Computed values

## RaLuAgS3 (C2/m)
r2SCAN meta-GGA results
calculated direct band gap with SOC: 1.45 eV

## CaCu2SnS4 (I-42m)
r2SCAN meta-GGA results
calculated direct band gap with SOC: 0.98 eV

## ReLaBaN₄ (No. 11)
r2SCAN meta-GGA results
calculated direct band gap with SOC: 2.61 eV

## In₃PtLi₃O₈ (No. 166)
r2SCAN meta-GGA results
calculated direct band gap with SOC: 2.48 eV

## SnRb₂I₂Br₂ (No. 139)
r2SCAN+rVV10 results
calculated direct band gap with SOC: 0.99 eV

## Bi₂Te₃ (bismuth telluride) (No. 12)
r2SCAN+rVV10 results
calculated direct band gap with SOC: 0.25 eV
experimental value: Bi2Te3 (R-3m): smallest direct gap 0.18 eV

## Ga₂Tl₃LiI₆ (No. 12)
r2SCAN+rVV10 results
calculated direct band gap with SOC: 1.95 eV

## HfTl₂Si₃O₉ (No. 176)
r2SCAN meta-GGA results
calculated direct band gap with SOC: 3.58 eV

## Nb₃SI₆Br (No. 156)
r2SCAN+rVV10 results
calculated direct band gap with SOC: 0.59 eV

## BiLa₂NaO₆ (No. 14)
r2SCAN meta-GGA results
calculated direct band gap with SOC: 3.20 eV

## RbKNa2Te2 (P4mm)
r2SCAN+rVV10 results
calculated direct band gap with SOC: 2.34 eV

## WTe3O12 (P2)
r2SCAN meta-GGA results
calculated direct band gap with SOC: 2.52 eV

## Na2ZrTeSe2 (C2/m)
r2SCAN+rVV10 results
calculated direct band gap with SOC: 1.45 eV

## Na2Rh2SnO6 (C2/m)
r2SCAN meta-GGA results
calculated direct band gap with SOC: 2.15 eV

## CaTeO₃·H₂O (No. 14)
r2SCAN+rVV10 results
calculated direct band gap with SOC: 4.09 eV

## Tl₃CsF₆ (No. 14)
r2SCAN meta-GGA results
calculated direct band gap with SOC: 3.30 eV